| formula | space group | case | theory | m_Be at the TS [Bohr magnetons] | defect relaxation volume in the saddle-point configuration [Å³] | closest Be-Al contact in the saddle-point configuration [Å] | closest Be-Nb contact in the saddle-point configuration [Å] |
|---|---|---|---|---|---|---|---|
| Al3Nb | #139 | beryllium diffusion via vacancies, replacing aluminum, with an aluminum-site vacancy as its partner | r2SCAN | 0 | -3.7 | 2.32 | 2.57 |